DFT results

Heusler AuAgZn2 / vdW-DF-cx / density of states within about 0.2 eV of the Fermi level 0.230 states/eV per atom / mean Fermi velocity 14.72 10⁵ m/s / shear modulus (Hill average) 40.03 GPa / Young's modulus (Hill average) 110.3 GPa / elastic constant C11 163.1 GPa / elastic constant C12 143.2 GPa
rock-salt hafnium carbide [Fm-3m, #225], +1% isotropic strain within the (110) plane / PBEsol / density of states within about 0.2 eV of the Fermi level 0.145 states/eV per atom / Drude plasma energy (mean over directions) 3.542 eV / resistivity times mean free path, ρλ (mean over directions) 27.38 10⁻¹⁶ Ω m² / energy relative to the unstrained cell 4.166 meV/atom / mean in-plane stress, positive in tension 5.406 GPa
platinum [Fm-3m, #225], under +2.4% shear between [110] and [001] / PBEsol / density of states within about 0.2 eV of the Fermi level 1.761 states/eV per atom / mean Fermi velocity 4.316 10⁵ m/s / Drude plasma energy (mean over directions) 8.877 eV / resistivity times mean free path, ρλ (mean over directions) 3.535 10⁻¹⁶ Ω m² / energy relative to the unstrained cell 1.984 meV/atom / shear stress 1.913 GPa; vs lab value: unstrained Pt (Fm-3m): plasma energy = 5.1 eV
ZrMoN2 [P-6m2] / PBE / density of states within about 0.2 eV of the Fermi level 0.510 states/eV per atom / mean Fermi velocity 2.509 10⁵ m/s
AlWCO [P3m1, #156], at the lattice parameters of AlWCN / PBE / density of states within about 0.2 eV of the Fermi level 0.560 states/eV per atom / mean Fermi velocity 2.382 10⁵ m/s
NiCuAl2 [P4/mmm] / BLYP / density of states within about 0.2 eV of the Fermi level 0.234 states/eV per atom / mean Fermi velocity 9.121 10⁵ m/s / Drude plasma energy (mean over directions) 6.714 eV / Drude plasma energy (in the basal plane) 6.934 eV / Drude plasma energy (along c) 6.252 eV / resistivity times mean free path, ρλ (mean over directions) 10.95 10⁻¹⁶ Ω m²
Ta3Sb [Pm-3n] / SCAN / density of states within about 0.2 eV of the Fermi level 0.322 states/eV per atom
L12 ScGa3 / r2SCAN+rVV10 / density of states within about 0.2 eV of the Fermi level 0.409 states/eV per atom
HfRuPdSi2 [I-4m2] / PBEsol / density of states within about 0.2 eV of the Fermi level 0.395 states/eV per atom / shear modulus (Hill average) 87.02 GPa / Young's modulus (Hill average) 228.2 GPa / elastic constant C11 295.4 GPa / elastic constant C12 158.7 GPa / elastic constant C13 140.1 GPa
cubic scandium nitride, under uniaxial strain of +0.8% in the [110] direction / PBEsol / density of states within about 0.2 eV of the Fermi level 0.029 states/eV per atom / energy relative to the unstrained cell 0.891 meV/atom / uniaxial stress, positive in tension 3.134 GPa
3R-CaSi2 [R-3m], +2.4% uniaxial strain along [11-20] / PBE+D3(BJ) / density of states within about 0.2 eV of the Fermi level 0.233 states/eV per atom / mean Fermi velocity 4.177 10⁵ m/s / Drude plasma energy (mean over directions) 2.407 eV / resistivity times mean free path, ρλ (mean over directions) 41.95 10⁻¹⁶ Ω m² / energy relative to the unstrained cell 4.217 meV/atom / uniaxial stress, positive in tension 2.623 GPa
CSi5 [I-4m2, #119] / SCAN (remark: doubtful) / density of states within about 0.2 eV of the Fermi level 0.030 states/eV per atom
HfZrCN [P3m1, #156], at the lattice parameters of HfNbCN / PW91 / density of states within about 0.2 eV of the Fermi level 0.294 states/eV per atom / mean Fermi velocity 5.395 10⁵ m/s
yttrium diboride [I4/mmm, #139] / PBE / density of states within about 0.2 eV of the Fermi level 0.585 states/eV per atom / mean Fermi velocity 5.152 10⁵ m/s
B32 lithium aluminide, under uniaxial strain of +1.5% in the [111] direction / r2SCAN / density of states within about 0.2 eV of the Fermi level 0.135 states/eV per atom / Drude plasma energy (mean over directions) 2.589 eV / Drude plasma energy (along c) 2.998 eV / resistivity times mean free path, ρλ (mean over directions) 43.83 10⁻¹⁶ Ω m² / resistivity times mean free path, ρλ (in the basal plane) 54.83 10⁻¹⁶ Ω m² / resistivity times mean free path, ρλ (along c) 31.28 10⁻¹⁶ Ω m²
body-centered cubic vanadium, -0.75% isotropic strain within the (110) plane / optB88-vdW / density of states within about 0.2 eV of the Fermi level 1.817 states/eV per atom / mean Fermi velocity 3.923 10⁵ m/s / energy relative to the unstrained cell 0.482 meV/atom / mean in-plane stress, positive in tension -0.933 GPa
hcp magnesium [P63/mmc, #194] / PBEsol / density of states within about 0.2 eV of the Fermi level 0.375 states/eV per atom / shear modulus (Hill average) 20.23 GPa / Young's modulus (Hill average) 51.56 GPa / elastic constant C11 67.15 GPa / elastic constant C12 27.98 GPa / elastic constant C13 20.71 GPa; vs lab value: shear modulus = 16.6 GPa (300 K), Young's modulus = 44 GPa (tensile), C11 = 59.2 GPa (hexagonal, single crystal, 298 K, adiabatic), C12 = 25.9 GPa (hcp, single crystal, 298 K, adiabatic), C13 = 21.7 GPa (hexagonal, single crystal, 293 K, ultrasonic)
hexagonal ReB2 [P63/mmc], at 16 GPa / PBE / density of states within about 0.2 eV of the Fermi level 0.209 states/eV per atom
hcp cadmium, +1.5% biaxial strain parallel to (10-10), zero out-of-plane strain / RPBE+D3 (remark: doubtful) / density of states within about 0.2 eV of the Fermi level 0.319 states/eV per atom / energy relative to the unstrained cell 1.632 meV/atom
ruthenium aluminide [P3m1, #156], at the lattice parameters of AgAl / PBE / density of states within about 0.2 eV of the Fermi level 0.751 states/eV per atom / mean Fermi velocity 2.883 10⁵ m/s
TaWMoIr [F-43m, #216] / WC / density of states within about 0.2 eV of the Fermi level 1.016 states/eV per atom / mean Fermi velocity 3.662 10⁵ m/s
Hf2Ge [I4/mcm, #140] / PBEsol (remark: doubtful: the k-mesh, or the interpolation on it, may be too coarse) / density of states within about 0.2 eV of the Fermi level 0.388 states/eV per atom
AuCu3-type YIn3, -3% isotropic strain within the (001) plane / PBEsol / density of states within about 0.2 eV of the Fermi level 0.468 states/eV per atom / Drude plasma energy (mean over directions) 6.370 eV / Drude plasma energy (in the basal plane) 6.606 eV / Drude plasma energy (along c) 5.870 eV / resistivity times mean free path, ρλ (mean over directions) 11.29 10⁻¹⁶ Ω m² / resistivity times mean free path, ρλ (in the basal plane) 10.40 10⁻¹⁶ Ω m²
AlB2-type ZrB2 [P6/mmm], -0.8% uniaxial strain along [11-20] / PBEsol / density of states within about 0.2 eV of the Fermi level 0.095 states/eV per atom / Drude plasma energy (mean over directions) 4.434 eV / resistivity times mean free path, ρλ (mean over directions) 23.17 10⁻¹⁶ Ω m² / energy relative to the unstrained cell 1.132 meV/atom / uniaxial stress, positive in tension -4.517 GPa
BaGe [Cmcm] / PBEsol / density of states within about 0.2 eV of the Fermi level 0.330 states/eV per atom / shear modulus (Hill average) 18.47 GPa / Young's modulus (Hill average) 46.79 GPa / Poisson's ratio (Hill average) 0.267 / longitudinal speed of sound in a polycrystal 3.248 km/s / transverse speed of sound in a polycrystal 1.833 km/s
CsCl-type LaCd [Pm-3m] / PBEsol / density of states within about 0.2 eV of the Fermi level 1.288 states/eV per atom / mean Fermi velocity 3.345 10⁵ m/s / shear modulus (Hill average) 18.69 GPa / Young's modulus (Hill average) 49.93 GPa / elastic constant C11 59.36 GPa / elastic constant C12 46.30 GPa
rock-salt TaC [Fm-3m], at 12 GPa / PBE / density of states within about 0.2 eV of the Fermi level 0.296 states/eV per atom / mean Fermi velocity 9.977 10⁵ m/s
D022 TlPd3 / PBEsol / density of states within about 0.2 eV of the Fermi level 0.405 states/eV per atom / mean Fermi velocity 6.504 10⁵ m/s / shear modulus (Hill average) 46.67 GPa / Young's modulus (Hill average) 128.0 GPa / elastic constant C11 214.8 GPa / elastic constant C12 124.0 GPa
ZrW2 [Fd-3m, #227] / r2SCAN / density of states within about 0.2 eV of the Fermi level 0.421 states/eV per atom / Drude plasma energy (mean over directions) 4.567 eV / resistivity times mean free path, ρλ (mean over directions) 15.80 10⁻¹⁶ Ω m²
TaTiSi [P3m1, #156] / WC / density of states within about 0.2 eV of the Fermi level 0.868 states/eV per atom / mean Fermi velocity 3.163 10⁵ m/s
hcp rhenium [P63/mmc, #194] / LDA / density of states within about 0.2 eV of the Fermi level 0.775 states/eV per atom / mean Fermi velocity 5.276 10⁵ m/s
ZrHfC2 [P-6m2] / r2SCAN / density of states within about 0.2 eV of the Fermi level 0.153 states/eV per atom / mean Fermi velocity 6.272 10⁵ m/s / Drude plasma energy (mean over directions) 4.047 eV / Drude plasma energy (in the basal plane) 3.499 eV / Drude plasma energy (along c) 4.965 eV / resistivity times mean free path, ρλ (mean over directions) 23.02 10⁻¹⁶ Ω m²